Simulation summary

r²SCAN predicts that HoOsB4 in Pbam, #55 has an ε_2 at 3 eV excluding the intraband (Drude) term of 13 and an ε_2 at 5 eV excluding the intraband (Drude) term of 12. r2SCAN+SOC predicts that Cs4ThMo4O16 in P2/c, #13 has a SOC-corrected r2SCAN band gap of 4.10 eV. HSE06 predicts that PaInPb2 in P4/mmm has a calculated energy gap of 0.00 eV. r²SCAN gives Y3P2Se in P-3m1, #164 an unscreened Drude plasma frequency ħω_p of 3.77 eV, a minimum unscreened plasma energy over polarizations of 2.57 eV, a ħω of the lowest plasmon of 1.48 eV, an onset of interband transitions of 0.48 eV, an energy width of the transparent range above the plasmon of 0.50 eV and a solar absorptance α_s (opaque) of 61 %. r²SCAN gives Ru2SbAs3 in Pm, #6 a B/G of 1.41, a speed of longitudinal sound waves of 5.90 km/s, a transverse elastic wave velocity v_t of 3.56 km/s, a mean sound velocity v_m of 3.94 km/s, a Debye temperature of 447 K and a minimum lattice thermal conductivity of 1.1 W/mK. r²SCAN predicts that Pd5Pt2Al in Pbam has an E_form of -0.36 eV/atom. r2SCAN shifted to the HSE06 gap+SOC predicts that TlCaBrCl2 in Cmcm, #63 has a direct absorption onset at α = 1 μm⁻¹ of 4.49 eV, a calculated energy difference ΔE (absorption onset minus band gap) of 0.12 eV, a direct absorption onset at α = 10 μm⁻¹ of 4.86 eV, an α_direct at λ = 589 nm of 0.00 per μm and an ideal solar cell efficiency η (thickness L = 0.5 μm, direct absorption) of 0.0 %. r²SCAN predicts that HfTi2SnC in P4/mmm has a hafnium 5d occupation number per atom of 3.2, an occupied Hf 5d band center relative to the Fermi level of -2.97 eV, a titanium 3d occupation number per atom of 2.9, an occupied Ti 3d band center relative to the Fermi level of -2.18 eV, a tin 5s occupation number per atom of 1.3 and an occupied Sn 5s band center relative to the Fermi level of -8.74 eV.